{"compound": "Zn2TiHf", "space_group": "P4/mmm, no. 123", "method": "LDA", "remark": "doubtful: it includes the strain energy of another functional's geometry", "energy of mixing from TiZn and HfZn in the P4/mmm structure [meV/atom]": 22.84}